Calculated properties

According to GW (G₀W₀@r²SCAN), tetragonal Bi<sub>3</sub>Sr<sub>4</sub>Li<sub>4</sub>Sb (space group I4mm) (under uniaxial strain of -0.75% in the [100] direction) has a calculated smallest direct gap of 1.479 eV.
According to DFT (PBEsol), ferroelectric LiTaO3 (space group R3c) has a static dielectric constant of 40.4. Measurements on it find a static permittivity of 43 (trigonal, single crystal).
At the HSE06 hybrid DFT level, tetragonal Rh<sub>4</sub>Fe<sub>3</sub>Si (space group I4/mmm) shows a magnetic moment of 0.00 μB per atom.
At the optB86b-vdW level, tetragonal Ga<sub>4</sub>InNaSe<sub>8</sub> (space group P-42m) (remark: doubtful: it includes the strain energy of another functional's geometry) shows a formation energy of -0.61 eV per atom.
According to DFT (PBEsol), chalcopyrite AlAgSe<sub>2</sub> has a hole mass (harmonic mean over directions) of 0.331 m_e.
According to rMS-RPBEl, cubic TaYMgSrO<sub>6</sub> (space group F-43m) has a hole mass (harmonic mean over directions) of 1.145 m_e.
According to HSE06 hybrid DFT, monoclinic GaFeInF<sub>6</sub> (space group C2) (up-down-up-down spin configuration) has a largest spin moment on one atom of 3.493 μB and an energy relative to the parallel start of -0.309 meV per Fe atom.
At the r2SCAN meta-GGA level, rhombohedral AlCo<sub>8</sub>Nb<sub>2</sub>Ta (space group R3m) (FM spin arrangement) shows a density of states within about 0.4 eV of the Fermi level of 0.994 states/eV per atom, a spin polarisation near the Fermi level of -13.12 % and a largest spin moment on one atom of 1.366 μB.
According to PET-MAD-S 1.6 (machine-learned potential), orthorhombic Ba<sub>3</sub>SiCl<sub>2</sub> (space group Immm) has a bulk modulus of 23 GPa.
At the DFT (PBEsol) level, orthorhombic Al<sub>3</sub>Cu<sub>2</sub>NiZrSc<sub>2</sub> (space group Amm2) shows a density of states within about 0.2 eV of the Fermi level of 0.562 states/eV per atom, a shear modulus (Hill average) of 56.68 GPa, a Young's modulus (Hill average) of 146.7 GPa, a Poisson's ratio (Hill average) of 0.294, a longitudinal speed of sound in a polycrystal of 6.123 km/s and a transverse speed of sound in a polycrystal of 3.308 km/s.
According to AM05, AgMnAuAsTe4 (space group I-4) (remark: doubtful: it includes the strain energy of another functional's geometry) has a formation energy of 0.06 eV per atom.
According to DFT (PBEsol), Co7Pt (space group Fm-3m) (+2% biaxial strain in the (001) plane) has a density of states within about 0.2 eV of the Fermi level of 1.175 states/eV per atom, a spin polarisation near the Fermi level of -73.76 %, a largest spin moment on one atom of 1.814 μB and a mean in-plane stress, positive in tension of 5.450 GPa.
According to PET-OMAD-S (machine-learned potential), orthorhombic perovskite ScYO<sub>3</sub> (under uniaxial strain of -2% in the [001] direction) has a volume of 12.0 Å³ per atom.
According to rev-vdW-DF2, trigonal ordered Ge<sub>0.25</sub>Sn<sub>0.75</sub>S<sub>1.5</sub>Te<sub>0.5</sub> (space group P3m1) (shear strain of +2.25% between the [11-20] and [1-100] directions) (remark: doubtful: the average over energy may be far from the value at the Fermi level itself, and can even change the other way) has a density of states within about 0.4 eV of the Fermi level of 0.351 states/eV per atom.
According to r²SCAN+rVV10, orthorhombic NiPd<sub>5</sub>Ru<sub>6</sub> (space group Immm) has a calculated band gap of 0.00 eV.
At the r2SCAN meta-GGA level, trigonal In<sub>3</sub>AsSb<sub>2</sub> (space group P-3m1) (P3m1-ordered, unlike-pair fraction 17%) (remark: doubtful: a label or description may not fit the structure that was computed) shows a volume of 26.5 Å³ per atom.